{"compound": "Pt(MeCp)Me3 adsorbed on bare C54-TiSi2(001)", "system": "coverage 0.64 × 10¹⁴ cm⁻², molecular state", "method": "r²SCAN+rVV10", "remark": "partly dissociated, with a bond stretched by over 18%; the thin slab distorts; the surface is metastable, as it has a lower form; at best metastable, as a reacted form is lower in r2SCAN+rVV10", "net Bader charge on the adsorbate [e]": -1.40, "work function change on adsorption [eV]": -0.17}
{"compound": "CF₂ on the (110) surface of molybdenum", "method": "rev-vdW-DF2", "remark": "some starts fell apart, so it may be short-lived", "net Bader charge on the adsorbate [e]": -0.88, "work function change on adsorption (one adsorbate per 1.12 nm²) [eV]": 0.08, "highest harmonic wavenumber of the adsorbate [cm-1]": 841}
{"compound": "AlCl₃/a-Si₃N₄ (4.3 NH₂ nm⁻², 4.3 NH nm⁻²)", "system": "coverage 0.86 × 10¹⁴ cm⁻², molecular state", "method": "r²SCAN+rVV10", "remark": "one small patch, and a learned potential made the glass; the surface is metastable, as it has a lower form", "net Bader charge on the adsorbate [e]": -0.03, "vacuum level shift on adsorption [eV]": 1.58}
{"compound": "CH₃C(C)OH on the (111) surface of iridium", "method": "rev-vdW-DF2", "net Bader charge on the adsorbate [e]": -0.11, "work function change on adsorption (one adsorbate per 1.03 nm²) [eV]": -0.66, "highest harmonic wavenumber of the adsorbate [cm-1]": 3292}
{"compound": "MeOH adsorbed on hydroxylated monoclinic HfO2(001), with 7.6 bridging OH per nm²", "system": "coverage 0.95 × 10¹⁴ cm⁻², molecular state", "method": "r²SCAN+rVV10", "net Bader charge on the adsorbate [e]": 0.02, "vacuum level shift on adsorption [eV]": -0.54}
{"compound": "SbH₃ adsorbate on the clean (111) surface of copper", "system": "coverage 1.14 × 10¹⁴ cm⁻², molecular state", "method": "r²SCAN+rVV10", "remark": "at best metastable, as a reacted form is lower in r2SCAN+rVV10", "net Bader charge on the adsorbate [e]": 0.21, "work function change on adsorption [eV]": -0.68}
{"compound": "SiH3(NMe2) adsorbed on bare RuAl(110)", "system": "coverage 1.00 × 10¹⁴ cm⁻², molecular state", "method": "r²SCAN+rVV10", "remark": "at best metastable, as a reacted form is lower in r2SCAN+rVV10", "net Bader charge on the adsorbate [e]": 0.01, "work function change on adsorption [eV]": -0.91}
{"compound": "chlorine adatom on hydrogen-terminated silicon (100)-(2×1) with one hydrogen atom on each dimer atom", "system": "0.85 adsorbates per nm²", "method": "r²SCAN+rVV10", "remark": "a bond of the surface opens; some Bader basins are ill defined", "net Bader charge on the adsorbate [e]": -0.79}
{"compound": "Ru(tmm)(CO) adsorbed on Ru/Si-terminated CsCl-type RuSi(110)", "system": "tmm: trimethylenemethane", "method": "rev-vdW-DF2", "net Bader charge on the adsorbate [e]": -0.79, "work function change on adsorption (one adsorbate per 0.97 nm²) [eV]": -0.34, "highest harmonic wavenumber of the adsorbate [cm-1]": 3104}
{"compound": "atomic Cl adsorbed on Ni/Si-terminated NiSi(111) precovered with 6.9 Cl per nm²", "system": "1.16 nm² cell", "method": "rev-vdW-DF2", "remark": "the layer rearranges into a higher form than its reference, and a lower one may exist", "net Bader charge on the adsorbate [e]": -0.70, "work function change on adsorption [eV]": 0.00, "highest harmonic wavenumber of the adsorbate [cm-1]": 335}
{"compound": "CO adsorbed on Si-terminated tetragonal MoSi2(112) precovered with 2.4 Cl per nm²", "system": "1.65 nm² cell", "method": "rev-vdW-DF2", "net Bader charge on the adsorbate [e]": -0.42, "work function change on adsorption [eV]": 0.04, "highest harmonic wavenumber of the adsorbate [cm-1]": 1904}
{"compound": "H₂S on OH/H-terminated Ge(100)-(2×1), one of each per dimer, with the OH groups all on one side of the dimer row", "system": "coverage 0.78 × 10¹⁴ cm⁻², molecular state", "method": "r²SCAN+rVV10", "net Bader charge on the adsorbate [e]": 0.01, "vacuum level shift on adsorption [eV]": 0.24}
{"compound": "Co(cyclo[CCHCHCHCH])Cp adsorbed on Co(0001)", "method": "rev-vdW-DF2", "net Bader charge on the adsorbate [e]": -0.47, "work function change on adsorption (one adsorbate per 1.33 nm²) [eV]": -0.97, "highest harmonic wavenumber of the adsorbate [cm-1]": 3152}
{"compound": "CCHC adsorbed on Ru(0001) already carrying 3.9 CN adsorbates per square nanometre", "system": "1.02 nm² surface supercell", "method": "rev-vdW-DF2", "remark": "the layer rearranges into a higher form than its reference, and a lower one may exist", "net Bader charge on the adsorbate [e]": -0.85, "work function change on adsorption [eV]": -0.04, "highest harmonic wavenumber of the adsorbate [cm-1]": 3041}
{"compound": "Hf(OEt)4 adsorbed on amorphous SiO2 with 4.1 Si-CH3 per nm²", "system": "coverage 0.34 × 10¹⁴ cm⁻², molecular state", "method": "r²SCAN+rVV10", "remark": "one small patch, and a learned potential made the glass", "net Bader charge on the adsorbate [e]": 0.00, "vacuum level shift on adsorption [eV]": 0.09}
{"compound": "Al(CH3)Cl adsorbed on Al/Ir-terminated IrAl(110)", "method": "rev-vdW-DF2", "net Bader charge on the adsorbate [e]": 0.55, "work function change on adsorption (one adsorbate per 1.02 nm²) [eV]": 0.02, "highest harmonic wavenumber of the adsorbate [cm-1]": 3007}
{"compound": "Al(Me-amd)I adsorbed on Al/Ni-terminated NiAl(110)", "system": "Me-amd: N,N'-dimethylacetamidinate", "method": "rev-vdW-DF2", "net Bader charge on the adsorbate [e]": 0.25, "work function change on adsorption (one adsorbate per 0.94 nm²) [eV]": -0.86, "highest harmonic wavenumber of the adsorbate [cm-1]": 3057}
{"compound": "O₂ on the fluorinated anatase TiO₂(101) surface, terminal F 5.2 nm⁻², bridging F 5.2 nm⁻²", "system": "coverage 0.86 × 10¹⁴ cm⁻², molecular state", "method": "r²SCAN+rVV10", "net Bader charge on the adsorbate [e]": 0.00, "vacuum level shift on adsorption [eV]": -0.03, "magnitude of the adsorbate's Hirshfeld spin moment [μB]": 1.99}
{"compound": "H₂S on GaN(101̄0) with every top Ga capped by one OH and every top N capped by one H", "system": "coverage 1.01 × 10¹⁴ cm⁻², molecular state", "method": "r²SCAN+rVV10", "net Bader charge on the adsorbate [e]": -0.01, "vacuum level shift on adsorption [eV]": 0.24}
{"compound": "adsorbed SiHCl₃ on the O-terminated TiN(111) surface, where O fully occupies the next N layer and every third O carries one H", "system": "coverage 1.08 × 10¹⁴ cm⁻², molecular state", "method": "r²SCAN+rVV10", "remark": "an idealized termination", "net Bader charge on the adsorbate [e]": 0.02, "work function change on adsorption [eV]": -0.20}
{"compound": "CHCHCC adsorbed on Co/Si-terminated CoSi2(110)", "method": "rev-vdW-DF2", "net Bader charge on the adsorbate [e]": -2.38, "work function change on adsorption (one adsorbate per 1.21 nm²) [eV]": -0.22, "highest harmonic wavenumber of the adsorbate [cm-1]": 3033}
{"compound": "Si₂H₆ on clean AlN(101̄0)", "system": "coverage 1.08 × 10¹⁴ cm⁻², molecular state", "method": "r²SCAN+rVV10", "remark": "at best metastable, as a reacted form is lower in r2SCAN+rVV10; some Bader basins are ill defined", "net Bader charge on the adsorbate [e]": -0.09}
{"compound": "CHNH₂ on the (111) surface of rhodium", "method": "rev-vdW-DF2", "net Bader charge on the adsorbate [e]": -0.08, "work function change on adsorption (one adsorbate per 1.01 nm²) [eV]": -0.84, "highest harmonic wavenumber of the adsorbate [cm-1]": 3377}
{"compound": "Mo(NtBu)2(NMe2)2 adsorbed on bare RuO2(110)", "system": "coverage 0.85 per nm², intact", "method": "r²SCAN+rVV10", "remark": "partly dissociated, with a bond stretched by over 18%; the slab's magnetism is unchecked; the slab's magnetism is probably much exaggerated; at best metastable, as a reacted form is lower in r2SCAN+rVV10", "net Bader charge on the adsorbate [e]": 1.08, "work function change on adsorption [eV]": -2.24, "magnitude of the adsorbate's Hirshfeld spin moment [μB]": 0.01}
{"compound": "NH₃ on the fluorinated (0001) surface of wurtzite ZnO, bridging F density 5.6 nm⁻²", "system": "coverage 0.92 × 10¹⁴ cm⁻², molecular state", "method": "r²SCAN+rVV10", "remark": "the slab has an unscreened polarization field; a bond of the surface opens", "net Bader charge on the adsorbate [e]": 0.13, "vacuum level shift on adsorption [eV]": -0.65}
{"compound": "cyclo[CCCHCHCH](ads) on Mo₃Si(110), Si-terminated", "method": "rev-vdW-DF2", "net Bader charge on the adsorbate [e]": -1.54, "work function change on adsorption (one adsorbate per 1.35 nm²) [eV]": -0.33, "highest harmonic wavenumber of the adsorbate [cm-1]": 3129}
{"compound": "tBuNH2 adsorbed on fluorinated α-Al2O3(0001), with 15.3 bridging F per nm²", "system": "coverage 0.73 × 10¹⁴ cm⁻², molecular state", "method": "r²SCAN+rVV10", "net Bader charge on the adsorbate [e]": 0.04, "vacuum level shift on adsorption [eV]": -0.39}
{"compound": "CNH₂ adsorbed on RhSi(011) (MnP type, b < a < c setting) with Si termination", "method": "rev-vdW-DF2", "net Bader charge on the adsorbate [e]": -0.51, "work function change on adsorption (one adsorbate per 1.58 nm²) [eV]": -0.66, "highest harmonic wavenumber of the adsorbate [cm-1]": 3461}
{"compound": "surface-bound CH₂CHCH on IrSi (011) in the b < a < c axis setting, Si-terminated", "method": "rev-vdW-DF2", "net Bader charge on the adsorbate [e]": -1.24, "work function change on adsorption (one adsorbate per 1.57 nm²) [eV]": -0.27, "highest harmonic wavenumber of the adsorbate [cm-1]": 3038}
{"compound": "Al(N(CH3)2) adsorbed on Al-terminated θ-CuAl2(001) precovered with 13.7 O per nm²", "system": "1.46 nm² cell", "method": "rev-vdW-DF2", "remark": "the surface itself rearranges; the layer rearranges into a lower form than its reference; may include a further rebuilding of the surface", "net Bader charge on the adsorbate [e]": 1.71, "work function change on adsorption [eV]": -0.22, "highest harmonic wavenumber of the adsorbate [cm-1]": 2986}
{"compound": "SiH2F adsorbed on W(110)", "method": "rev-vdW-DF2", "net Bader charge on the adsorbate [e]": -0.57, "work function change on adsorption (one adsorbate per 1.14 nm²) [eV]": 0.22, "highest harmonic wavenumber of the adsorbate [cm-1]": 1588}
{"compound": "ScI(ads) on (Al,Sc)-terminated Al₃Sc(111) with preadsorbed Al (13.8 nm⁻²)", "system": "1.16 nm² surface supercell", "method": "rev-vdW-DF2", "net Bader charge on the adsorbate [e]": 0.58, "work function change on adsorption [eV]": -0.19, "highest harmonic wavenumber of the adsorbate [cm-1]": 252}